Calculated properties

According to r2SCAN, Ag2ZnSiTe4 in I-4 has a volume of 29.9 Å³ per atom.